| crystal | case | method | result |
|---|---|---|---|
| 4H-silicon carbide | pair made of a substitutional vanadium impurity at the Si site and a substitutional P impurity at the Si site, 4H polytype, charge 0, spin 1, on the quasi-cubic site of Si and the quasi-cubic site of Si, about C1 symmetry, nucleus: C with 3 Si at 1.84 to 1.85 Å and 1 V at 2.05 Å, 2.05 Å from the atom with the most spin | PBEsol on HSE06 geometries | ¹³C Fermi contact term a -12.2 MHz; dipolar ¹³C hyperfine coupling constant T (A∥ = a_iso + 2T) 0.48 MHz; spin density integrated over the atom's Voronoi cell 0.007 electrons |
| cubic diamond (carbon) | C_i–Mg_C pair, charge -1, spin 1/2, about Cs symmetry, nucleus: C with 4 C at 1.41 to 1.60 Å and 1 Mg at 2.31 Å, 1.41 Å from the atom with the most spin | HSE06 | ¹³C Fermi contact term a -27.6 MHz; dipolar ¹³C hyperfine coupling constant T (A∥ = a_iso + 2T) -1.02 MHz; spin density integrated over the atom's Voronoi cell -0.003 electrons; PAW-sphere s spin population of the atom -0.004 electrons; l = 1 component of the spin population in the atom's PAW sphere -0.020 electrons |